Calculated properties

[r²SCAN+rVV10] Mo(CO)6-treated amorphous HfO2 (6.7 OH/nm², Mo(CO)5 adsorbed, CO released), reaction Mo(CO)5* + H2 → Mo(CO)4(H2)* + CO, 1.19 nm² cell (remark: not checked against measurements; one patch of a glass that a learned potential made): ΔE, separated reactants → adsorbed products = 0.65 eV, ΔE, separated reactants → separated products = 1.03 eV, energy cost of desorbing the volatile by-product = 0.38 eV
[transition-state theory on rev-vdW-DF2//r²SCAN+rVV10] TiN(111) covered by a complete O layer continuing the N sublattice, with H on one third of the O atoms, reaction Ru(tmm)(CO)3 → Ru(tmm)(CO)2* + CO (Ru(tmm)(CO)3 = tricarbonyl(trimethylenemethane)ruthenium) at a full inhibitor layer of 3-hexyne (bound by hexyne + H* → C6H11*; 3.1 per nm²), less one molecule per cell,, 1.62 nm² cell, gas at 10 Pa (remark: not checked against measurements; a spectator ligand has slipped on or left its metal; from a constrained structure, not a true saddle; the true top may be higher; with estimated vibrations): Arrhenius activation energy of the reaction from the adsorbed state at 250 °C = 3.09 eV, log10 of the rate constant from the adsorbed state in s⁻¹ at 250 °C = -16.4, log10 of the reactive sticking coefficient at 250 °C = -31.4
[r²SCAN+rVV10] methylated amorphous SiO2 (a model of SiOCH), with 2.8 Si-CH3 and 1.4 OH per nm², carrying the product of Mo(CO)6 → Mo(CO)5* + CO, reaction Mo(CO)5* + H2 → Mo(CO)5(H2) (which leaves the surface), 1.45 nm² cell (remark: one patch of a glass that a learned potential made; the slab may have a lower form): partial charge of the reacting O atom at the transition state from Bader analysis = -1.68 e, partial charge of the reacting Mo atom at the transition state from Bader analysis = 1.41 e
[transition-state theory on optB88-vdW//r²SCAN+rVV10] clean (110) facet of W, tricarbonyl(cycloheptatriene)molybdenum adsorbed on a full inhibitor layer of aniline (bound by aniline → C6H6N* + ½ H2; 2.7 per nm²), less one molecule per cell,, 1.48 nm² cell (remark: not checked against measurements; with estimated vibrations): molecular desorption activation energy from the local Arrhenius slope at 250 °C = 1.39 eV, base-10 logarithm of the rate constant for desorption of the intact molecule in s⁻¹ at 150 °C = 5.1, base-10 logarithm of the rate constant for desorption of the intact molecule in s⁻¹ at 250 °C = 8.3, base-10 logarithm of the rate constant for desorption of the intact molecule in s⁻¹ at 350 °C = 10.4
[transition-state theory on rev-vdW-DF2//r²SCAN+rVV10] clean (0001) facet of Ru, reaction RuO4 → RuO3* + O* at a full inhibitor layer of butyltrihydroxysilane (bound by Si(nBu)(OH)3 → SiC4H11O3* + ½ H2; 5.1 per nm²), 1.57 nm² cell, gas at 10 Pa (remark: not checked against measurements; from a constrained structure, not a true saddle; other bonds change too; with estimated vibrations): log10 k_r (reverse reaction, k_r in s⁻¹) at 250 °C = 0.8
[transition-state theory on rev-vdW-DF2//r²SCAN+rVV10] clean (111) facet of Cu, reaction C8H18O3P* + H2 → OctPO3H2 + H* at a full inhibitor layer of octylphosphonic acid (bound by OctPO3H2 → PC8H18O3* + ½ H2; 5.4 per nm²), 1.48 nm² cell, gas at 10 Pa (remark: r2SCAN+rVV10 missed its lab check on layers' densities and losses; a higher saddle may lie on the way; other bonds change too): common logarithm of the net per-site reaction rate in s⁻¹ at 150 °C, competition from other reactions ignored = -9.0, common logarithm of the net per-site reaction rate in s⁻¹ at 250 °C, competition from other reactions ignored = -6.8, common logarithm of the net per-site reaction rate in s⁻¹ at 350 °C, competition from other reactions ignored = -5.3, common logarithm of the net per-site reaction rate in s⁻¹ at 450 °C, competition from other reactions ignored = -4.2
[transition-state theory on r²SCAN+rVV10] clean (111) facet of Ir, tetrakis(dimethylamido)hafnium adsorbed on a full inhibitor layer of (dimethylamino)trimethylsilane (bound by SiMe3(NMe2) → SiC5H14N* + ½ H2; 1.9 per nm²), less one molecule per cell,, 1.59 nm² cell (remark: not checked against measurements; with estimated vibrations): molecular desorption activation energy from the local Arrhenius slope at 250 °C = 3.07 eV, log10 of the prefactor of molecular desorption in s⁻¹ at 250 °C = 24.5, base-10 logarithm of the rate constant for desorption of the intact molecule in s⁻¹ at 150 °C = -12.1, base-10 logarithm of the rate constant for desorption of the intact molecule in s⁻¹ at 250 °C = -5.1, base-10 logarithm of the rate constant for desorption of the intact molecule in s⁻¹ at 350 °C = -0.4
[optB88-vdW//r²SCAN+rVV10] H-terminated Si(110) (one H per top-layer Si atom), reaction Si-H* + MoCl5 → Si-MoCl4* + HCl, 1.25 nm² cell (remark: r2SCAN+rVV10 missed its lab check on barriers; a spin crossing wasn't calculated): energy barrier with respect to the adsorbed state = 1.27 eV, transition-state energy relative to the separated reactants = 0.63 eV